Simulation summary

| Compound | Case | Method | Result |
|---|---|---|---|
| the gas-phase silylation Rh(hfac)(CO)2 + SiH2Cl2 → Rh(SiHCl2)(CO)2 + Hhfac | Hhfac: hexafluoroacetylacetone (enol), hfac: hexafluoroacetylacetonate | ωB97X-D3(BJ) | bond length r(Rh–O) (reactant 1, reacting bond) 2.05 Å; MBO(Rh–O) for the reacting bond in the first reactant 0.74; Hirshfeld stockholder charge of the first reactant's rhodium atom 0.25 e; length of the reacting H–Si bond in the second reactant 1.47 Å; Mayer bond index for the H-Si bond that reacts in the second reactant 0.94 |
| the gas-phase protolysis Rh(EtCp)(chd) + HCOOH → Rh(HCOO)(chd) + EtCpH | EtCpH: 1-ethylcyclopentadiene, chd: 1,3-cyclohexadiene | ωB97X-D3(BJ) | Rh-O distance (new bond, first product) 2.15 Å; Mayer bond order between the newly bonded Rh and O atoms in the first product 0.77; q_Rh (Hirshfeld, product 1) 0.35 e; length of the newly formed H–C bond in the second product 1.11 Å; MBO of the newly formed H–C bond in product 2 0.92 |
| transition state of the gas-phase protolysis Rh(C2H4)2(acac) + HBr → Rh(C2H4)2Br + Hacac | singlet path; Hacac: acetylacetone (enol), acac: acetylacetonate | ωB97X-D3(BJ) | length of the breaking Rh–O bond 2.10 Å; breaking-bond Rh-O MBO 0.55; length of the breaking H–Br bond 1.70 Å; breaking-bond H-Br MBO 0.55; bond-forming Rh···Br distance 3.04 Å; Mayer bond order of the forming Rh-Br bond 0.26 |
| gas-phase protolysis of Rh(hfac)(CO)<sub>2</sub> by H<sub>2</sub>O<sub>2</sub> to Rh(OOH)(CO)<sub>2</sub> + H(hfac) | Hhfac: hexafluoroacetylacetone (enol), hfac: hexafluoroacetylacetonate | ωB97X-D3(BJ) | bond length r(Rh–O) (reactant 1, reacting bond) 2.05 Å; MBO(Rh–O) for the reacting bond in the first reactant 0.74; Hirshfeld stockholder charge of the first reactant's rhodium atom 0.25 e; length of the reacting H–O bond in the second reactant 0.97 Å; Mayer bond index for the H-O bond that reacts in the second reactant 0.98 |
| transition state of the gas-phase ligand exchange Rh(C2H4)2(acac) + AlCl3 → Rh(C2H4)2Cl + Al(acac)Cl2 | singlet path, step 2 of 2; acac: acetylacetonate | ωB97X-D3(BJ) | Rh–O distance (bond broken in the reaction) 2.26 Å; Mayer bond order of the Rh–O bond broken in the reaction 0.12; Al–Cl distance (bond broken in the reaction) 3.98 Å; Mayer bond order of the Al–Cl bond broken in the reaction 0.00; Rh–Cl separation for the bond created by the reaction 2.32 Å; Mayer bond index of the Rh-Cl bond that the reaction creates 0.79 |